Within PBEsol, KAgC2 (P42/mmc) is found to have a C33 of 13.91 GPa, a C44 of 1.43 GPa and a νH of 0.307.
Rb2NaCoH6 (P-3m1) was studied in r2SCAN, where its C33 equals 50.48 GPa, its C44 equals 4.63 GPa, its νH equals 0.227, its polycrystalline longitudinal elastic wave velocity vl equals 3.228 km/s, its polycrystalline transverse sound velocity equals 1.918 km/s and its Debye temperature derived from elastic moduli equals 248.1 K.
Os4Pd5 (I4/mmm) was studied in r2SCAN, where its C33 equals 421.1 GPa, its C44 equals 148.7 GPa, its νH equals 0.301, its polycrystalline longitudinal elastic wave velocity vl equals 5.063 km/s, its polycrystalline transverse sound velocity equals 2.701 km/s and its Debye temperature derived from elastic moduli equals 368.1 K.
Ba2GeTe3 (P-3m1) was studied in HSE06, where its C33 equals 53.20 GPa, its C44 equals 30.74 GPa, its νH equals 0.262, its polycrystalline longitudinal elastic wave velocity vl equals 3.431 km/s, its polycrystalline transverse sound velocity equals 1.949 km/s and its Debye temperature derived from elastic moduli equals 192.6 K.
Within PBEsol, Ti4CoGa3 (P4/mmm) is found to have a C33 of 205.2 GPa, a C44 of 69.46 GPa, a νH of 0.304, a polycrystalline longitudinal elastic wave velocity vl of 5.833 km/s, a polycrystalline transverse sound velocity of 3.098 km/s and a Debye temperature derived from elastic moduli of 422.9 K.
Mg4Ta2Pd3Ir3 (P4/mmm) was studied in PBEsol, where its C33 equals 169.8 GPa, its C44 equals 101.5 GPa, its νH equals 0.301, its polycrystalline longitudinal elastic wave velocity vl equals 4.382 km/s, its polycrystalline transverse sound velocity equals 2.337 km/s and its Debye temperature derived from elastic moduli equals 312.8 K.
Ni2PdIn4 (R-3m) was studied in PBEsol, where its C33 equals 115.3 GPa, its C44 equals 50.54 GPa, its νH equals 0.402, its polycrystalline longitudinal elastic wave velocity vl equals 3.819 km/s, its polycrystalline transverse sound velocity equals 1.546 km/s and its Debye temperature derived from elastic moduli equals 195.8 K.
Ga3AlBSb5 (R3m) was studied in PBEsol, where its C33 equals 125.4 GPa, its C44 equals 30.20 GPa, its νH equals 0.258, its empirical-model Hv equals 5.034 GPa, its polycrystalline longitudinal elastic wave velocity vl equals 4.363 km/s and its polycrystalline transverse sound velocity equals 2.493 km/s.
Ta2GeSeTe (P3m1) was studied in r²SCAN+D3(BJ), where its C33 equals 67.24 GPa, its C44 equals 16.86 GPa and its νH equals 0.265.
Within PBEsol, ZrFeSi (P4/nmm) is found to have a C33 of 259.3 GPa, a C44 of 75.62 GPa, a νH of 0.271, a polycrystalline longitudinal elastic wave velocity vl of 6.503 km/s, a polycrystalline transverse sound velocity of 3.646 km/s and a Debye temperature derived from elastic moduli of 490.6 K.
ordered Mg0.5Cd0.5S (P-4m2) (in the MgCdSe2 lattice) was studied in HSE06, where its C33 equals 48.77 GPa, its C44 equals 27.43 GPa, its νH equals 0.224, its polycrystalline longitudinal elastic wave velocity vl equals 4.428 km/s, its polycrystalline transverse sound velocity equals 2.641 km/s and its Debye temperature derived from elastic moduli equals 287.9 K.
Within HSE06, CoRuNi4Zn2C2 (I4/mmm) is found to have a C33 of 523.0 GPa, a C44 of 97.36 GPa, a νH of 0.300, a polycrystalline longitudinal elastic wave velocity vl of 6.540 km/s, a polycrystalline transverse sound velocity of 3.493 km/s and a Debye temperature derived from elastic moduli of 527.1 K.
ScZr4TiGe4 (P4/m) was studied in HSE06, where its C33 equals 223.5 GPa, its C44 equals 110.9 GPa, its νH equals 0.242, its polycrystalline longitudinal elastic wave velocity vl equals 6.040 km/s, its polycrystalline transverse sound velocity equals 3.526 km/s and its Debye temperature derived from elastic moduli equals 437.4 K.
Within PBEsol, Cs2TcFCl5 (I4mm) is found to have a C33 of 19.88 GPa, a C44 of 7.64 GPa, a νH of 0.284, a polycrystalline longitudinal elastic wave velocity vl of 2.285 km/s, a polycrystalline transverse sound velocity of 1.256 km/s and a Debye temperature derived from elastic moduli of 137.2 K.
Al3CoNi (P3m1) (in the Al3NiPt lattice) was studied in PBEsol, where its C33 equals 204.5 GPa, its C44 equals 70.93 GPa, its νH equals 0.204, its polycrystalline longitudinal elastic wave velocity vl equals 6.472 km/s, its polycrystalline transverse sound velocity equals 3.947 km/s and its Debye temperature derived from elastic moduli equals 529.4 K.
Within HSE06, AlB2-type BaGa2 (P6/mmm) is found to have a C33 of 71.62 GPa, a C44 of 25.43 GPa, a νH of 0.202, a polycrystalline longitudinal elastic wave velocity vl of 3.866 km/s, a polycrystalline transverse sound velocity of 2.362 km/s and a Debye temperature derived from elastic moduli of 252.0 K.
Within r2SCAN, Cu5AgNi2 (I4/mmm) is found to have a C33 of 193.6 GPa, a C44 of 89.40 GPa, a νH of 0.350, a polycrystalline longitudinal elastic wave velocity vl of 5.015 km/s, a polycrystalline transverse sound velocity of 2.408 km/s and a Debye temperature derived from elastic moduli of 353.3 K.
SrNiF6 (R-3) was studied in HSE06, where its C33 equals 48.50 GPa, its C44 equals 23.62 GPa, its νH equals 0.198, its polycrystalline longitudinal elastic wave velocity vl equals 2.961 km/s, its polycrystalline transverse sound velocity equals 1.817 km/s and its Debye temperature derived from elastic moduli equals 245.6 K.
Cd2BO3F (R-3c) was studied in PBEsol, where its C33 equals 62.39 GPa, its C44 equals 2.11 GPa and its νH equals 0.437.
Within r2SCAN, AuCd2AlTe4 (I-42m) is found to have a C33 of 61.49 GPa, a C44 of 22.83 GPa, a νH of 0.340, a polycrystalline longitudinal elastic wave velocity vl of 3.377 km/s, a polycrystalline transverse sound velocity of 1.662 km/s and a Debye temperature derived from elastic moduli of 174.3 K.
Al5As4Sb (I-4) was studied in HSE06, where its C33 equals 109.8 GPa, its C44 equals 53.59 GPa, its νH equals 0.256, its empirical-model Hv equals 6.311 GPa, its polycrystalline longitudinal elastic wave velocity vl equals 5.755 km/s and its polycrystalline transverse sound velocity equals 3.297 km/s.
PbMg2Se2Te (P3m1) was studied in PBEsol, where its C33 equals 95.32 GPa, its C44 equals 36.91 GPa, its νH equals 0.271, its polycrystalline longitudinal elastic wave velocity vl equals 3.969 km/s, its polycrystalline transverse sound velocity equals 2.224 km/s and its Debye temperature derived from elastic moduli equals 253.2 K.
Within rVV10, helium (P63/mmc) (at 1.5 GPa) is found to have a C33 of 15.43 GPa, a C44 of 2.84 GPa and a νH of 0.324.
AuNi2InSn4 (P-3m1) was studied in PBEsol, where its C33 equals 162.0 GPa, its C44 equals 40.17 GPa, its νH equals 0.316, its polycrystalline longitudinal elastic wave velocity vl equals 3.903 km/s, its polycrystalline transverse sound velocity equals 2.026 km/s and its Debye temperature derived from elastic moduli equals 247.3 K.
TiAgAl (P63/mmc) was studied in optB88-vdW, where its C33 equals 159.7 GPa, its C44 equals 44.56 GPa, its νH equals 0.300, its polycrystalline longitudinal elastic wave velocity vl equals 5.443 km/s, its polycrystalline transverse sound velocity equals 2.910 km/s and its Debye temperature derived from elastic moduli equals 379.1 K.
Within PBEsol, BaScGeF (P4/nmm) is found to have a C33 of 48.51 GPa, a C44 of 21.57 GPa, a νH of 0.274, a polycrystalline longitudinal elastic wave velocity vl of 4.009 km/s, a polycrystalline transverse sound velocity of 2.238 km/s and a Debye temperature derived from elastic moduli of 255.0 K.
Within PBEsol, Al6P2AsSb3 (P3m1) is found to have a C33 of 134.0 GPa, a C44 of 26.08 GPa, a νH of 0.281, an empirical-model Hv of 4.975 GPa, a polycrystalline longitudinal elastic wave velocity vl of 5.431 km/s and a polycrystalline transverse sound velocity of 2.999 km/s.
Within r2SCAN, WNi4Ag3 (I4/mmm) is found to have a C33 of 199.0 GPa, a C44 of 93.90 GPa, a νH of 0.331, a polycrystalline longitudinal elastic wave velocity vl of 4.754 km/s, a polycrystalline transverse sound velocity of 2.391 km/s and a Debye temperature derived from elastic moduli of 334.8 K.
Within r2SCAN, PtAgIr6 (P4/mmm) is found to have a C33 of 453.9 GPa, a C44 of 154.6 GPa, a νH of 0.313, a polycrystalline longitudinal elastic wave velocity vl of 4.888 km/s, a polycrystalline transverse sound velocity of 2.551 km/s and a Debye temperature derived from elastic moduli of 347.4 K.
Within HSE06+D3, SbSeBr (P63mc) is found to have a C33 of 18.43 GPa, a C44 of 5.18 GPa and a νH of 0.267.
Within r2SCAN, TaPt6Sn (P4/mmm) (on the lattice of TaPt6Ga) is found to have a C33 of 404.3 GPa, a C44 of 98.21 GPa, a νH of 0.355, a polycrystalline longitudinal elastic wave velocity vl of 4.659 km/s, a polycrystalline transverse sound velocity of 2.208 km/s and a Debye temperature derived from elastic moduli of 297.7 K.
ordered Cd0.6Mg0.4S0.6Te0.4 (I-4m2) was studied in r2SCAN, where its C33 equals 57.52 GPa, its C44 equals 22.61 GPa, its νH equals 0.355, its polycrystalline longitudinal elastic wave velocity vl equals 4.065 km/s, its polycrystalline transverse sound velocity equals 1.927 km/s and its Debye temperature derived from elastic moduli equals 212.3 K.